{"compound": "V5W4Mn", "space_group": "No. 123", "method": "r2SCAN+SOC", "magnetocrystalline anisotropy K [MJ/m³]": -0.36, "anisotropy energy E_ani [meV per magnetic atom]": -0.11}
{"compound": "Zr3MoCo8", "space_group": "No. 160", "method": "r2SCAN+SOC", "magnetocrystalline anisotropy K [MJ/m³]": 0.024, "anisotropy energy E_ani [meV per magnetic atom]": 0.0028}